DFT results

Hf2SiSn in No. 11, (010) facet, t_film = 3.9 Å by PBEsol -> average DOS within approximately ±0.2 eV of the Fermi level 0.884 states/eV per atom
intermetallic NaBi in No. 123 by AM05 -> average DOS within approximately ±0.2 eV of the Fermi level 0.372 states/eV per atom, avg. Fermi velocity vF 10.46 10⁵ m/s
wilkmanite (Ni3Se4), (001) facet, t_film = 5.3 Å by PBEsol -> average DOS within approximately ±0.2 eV of the Fermi level 0.820 states/eV per atom
Nb by PBEsol -> average DOS within approximately ±0.2 eV of the Fermi level 1.447 states/eV per atom, avg. Fermi velocity vF 5.845 10⁵ m/s
delta-WN, (11-20) facet, t_film = 5.7 Å by rev-vdW-DF2 -> average DOS within approximately ±0.2 eV of the Fermi level 0.338 states/eV per atom
intermetallic AgNiSn2 in No. 164, (10-10) facet, t_film = 10.8 Å by LDA (remark: doubtful: the k-mesh, or the interpolation on it, may be too coarse) -> average DOS within approximately ±0.2 eV of the Fermi level 0.580 states/eV per atom
PtAs2 (platinum arsenide) in No. 12, (001) facet, t_film = 5.5 Å by optB88-vdW -> average DOS within approximately ±0.2 eV of the Fermi level 0.338 states/eV per atom
AlB2 (aluminum boride) in No. 191, (11-20) facet, t_film = 10.5 Å by r2SCAN -> average DOS within approximately ±0.2 eV of the Fermi level 0.157 states/eV per atom
3R-NbS2 in R3m, sheet, 1 layer by r2SCAN+rVV10 -> average DOS within approximately ±0.2 eV of the Fermi level 0.918 states/eV per atom
Ni2AuAg in C2/m, (010) surface, 8.3 Å film by LDA -> average DOS within approximately ±0.2 eV of the Fermi level 1.295 states/eV per atom, electron spin polarization in an energy window around EF -70.44 %, largest local magnetic moment (spin contribution) 0.612 μB
IrV, (110) film, about 8 Å thick, with Pt for the outermost Ir by PBE -> average DOS within approximately ±0.2 eV of the Fermi level 1.257 states/eV per atom, electron spin polarization in an energy window around EF 4.63 %, largest local magnetic moment (spin contribution) 0.562 μB
Ag, (111) facet, t_film = 16.8 Å by SCC-DFTB (tight binding) -> average DOS within approximately ±0.2 eV of the Fermi level 0.335 states/eV per atom
intermetallic WMo2 in No. 69, (001) facet, t_film = 20.0 Å by LDA -> average DOS within approximately ±0.2 eV of the Fermi level 0.725 states/eV per atom
HfTa2Ge2Si4 in No. 21, (001) facet, t_film = 6.7 Å by WC -> average DOS within approximately ±0.2 eV of the Fermi level 0.850 states/eV per atom
CoPt2NiSi2 in R3m, (11-20) surface, 7.7 Å film by LDA -> average DOS within approximately ±0.2 eV of the Fermi level 0.696 states/eV per atom
fluorite-type CoSi2 in No. 225, (111) facet, t_film = 12.3 Å by LDA -> average DOS within approximately ±0.2 eV of the Fermi level 0.522 states/eV per atom
Th2Cu in I4/mcm, (101) surface, 6.7 Å film by r2SCAN+D3(BJ) -> average DOS within approximately ±0.2 eV of the Fermi level 1.281 states/eV per atom
Co2NiSi6 (cobalt nickel silicide) in No. 139, (100) facet, t_film = 3.8 Å by r2SCAN (remark: doubtful) -> average DOS within approximately ±0.2 eV of the Fermi level 0.478 states/eV per atom
FeSb2 (iron antimonide), (010) surface slab, approximately 13 Å thick, with P on the outermost Sb sites by LDA -> average DOS within approximately ±0.2 eV of the Fermi level 0.652 states/eV per atom, electron spin polarization in an energy window around EF -19.84 %, largest local magnetic moment (spin contribution) 0.661 μB
Nb2CN in No. 156 by PBE -> average DOS within approximately ±0.2 eV of the Fermi level 0.698 states/eV per atom
intermetallic WMo, (001) surface slab, thickness ≈ 9 Å, indexed as {110} in the underlying cubic cell by r2SCAN -> average DOS within approximately ±0.2 eV of the Fermi level 0.762 states/eV per atom
SnSi (tin silicide), (100) surface slab, approximately 11 Å thick, with Al on the outermost Si sites by PBE+rVV10L (remark: doubtful) -> average DOS within approximately ±0.2 eV of the Fermi level 0.485 states/eV per atom
δ′-NbN, (10-10) facet, t_film = 7.8 Å by LDA -> average DOS within approximately ±0.2 eV of the Fermi level 0.469 states/eV per atom
Ni3In2Bi2 in C2/m by r2SCAN -> average DOS within approximately ±0.2 eV of the Fermi level 0.494 states/eV per atom
face-centered cubic Co, (110) facet, t_film = 7.5 Å by LDA -> average DOS within approximately ±0.2 eV of the Fermi level 1.070 states/eV per atom, electron spin polarization in an energy window around EF -68.79 %, largest local magnetic moment (spin contribution) 1.785 μB
intermetallic CoCu in No. 187, (11-20) facet, t_film = 6.1 Å by PBE -> average DOS within approximately ±0.2 eV of the Fermi level 1.073 states/eV per atom, electron spin polarization in an energy window around EF -74.75 %, largest local magnetic moment (spin contribution) 1.894 μB
NbC (niobium carbide) in No. 194, (0001) facet, t_film = 6.7 Å by RPBE -> average DOS within approximately ±0.2 eV of the Fermi level 0.323 states/eV per atom
WMoVS6 (tungsten molybdenum vanadium sulfide) in No. 8, two-dimensional structure, layer number N = 1 by r2SCAN+rVV10 -> average DOS within approximately ±0.2 eV of the Fermi level 0.376 states/eV per atom
intermetallic Cu2Al3 in No. 166, (10-11) facet, t_film = 9.8 Å by r2SCAN (remark: doubtful) -> average DOS within approximately ±0.2 eV of the Fermi level 0.287 states/eV per atom
Ti2CN in No. 166 by PBEsol -> average DOS within approximately ±0.2 eV of the Fermi level 0.331 states/eV per atom, avg. Fermi velocity vF 6.007 10⁵ m/s
In in Cmce, (001) surface, 12.6 Å film by PBE (remark: doubtful) -> average DOS within approximately ±0.2 eV of the Fermi level 0.367 states/eV per atom
MoSiC2 in No. 186, (11-20) facet, t_film = 6.2 Å by optB88-vdW -> average DOS within approximately ±0.2 eV of the Fermi level 0.462 states/eV per atom